Simulation summary

orthorhombic Sc₃TaO₇ in C222₁, no. 20 by MACE-MPA-0 (machine-learned potential) -> atomic volume 12.0 Å3/atom